First-principles data

1. CrGa$_{2}$Te$_{4}$ in P$\bar{3}$m1: rVV10 N(E) within ~0.2 eV of E$_{F}$ 0.406 states/eV per atom, spin polarization near the Fermi level 38.16 %, G$_{Hill}$ 13.76 GPa, isotropic Young's modulus in the Voigt–Reuss–Hill (VRH) scheme 36.30 GPa, elastic stiffness constant C$_{11}$ 59.81 GPa, elastic stiffness constant C$_{12}$ 24.74 GPa
2. PtAgCu2 in Fm-3m: PBEsol N(E) within ~0.2 eV of E$_{F}$ 0.294 states/eV per atom, mean Fermi velocity ⟨v$_{F}$⟩ 8.100 10⁵ m/s, elastic stiffness constant C$_{11}$ 171.3 GPa, elastic stiffness constant C$_{12}$ 182.6 GPa, elastic stiffness constant C$_{44}$ 104.5 GPa
3. SrYAl2 in Amm2: HSE06 (remark: doubtful: it relaxed to a cell whose proportions differ from the given one's by over 8%) N(E) within ~0.2 eV of E$_{F}$ 0.518 states/eV per atom, mean Fermi velocity ⟨v$_{F}$⟩ 3.377 10⁵ m/s, G$_{Hill}$ 27.27 GPa, isotropic Young's modulus in the Voigt–Reuss–Hill (VRH) scheme 66.90 GPa, Poisson's ratio (Hill) 0.227, isotropic aggregate V$_{P}$ 4.860 km/s
4. Rb2PdF5 in P4/mmm, +1.2% biaxial strain in the (100) plane: BLYP N(E) within ~0.2 eV of E$_{F}$ 0.072 states/eV per atom
5. Hf$_{2}$WCu in P4/mmm, in the unit cell of Ti$_{2}$WCu: LDA N(E) within ~0.2 eV of E$_{F}$ 0.722 states/eV per atom, mean Fermi velocity ⟨v$_{F}$⟩ 4.760 10⁵ m/s
6. TiNbMg in Imm2: LDA N(E) within ~0.2 eV of E$_{F}$ 0.687 states/eV per atom, mean Fermi velocity ⟨v$_{F}$⟩ 3.521 10⁵ m/s
7. BaLaRuO$_{4}$ in I4mm: PBEsol N(E) within ~0.2 eV of E$_{F}$ 0.476 states/eV per atom, spin polarization near the Fermi level -20.97 %, max. atomic spin moment m$_{s}$ 0.274 μ_B
8. WRu in Pmma, in the unit cell of WPt: vdW-DF2 N(E) within ~0.2 eV of E$_{F}$ 1.397 states/eV per atom, mean Fermi velocity ⟨v$_{F}$⟩ 3.197 10⁵ m/s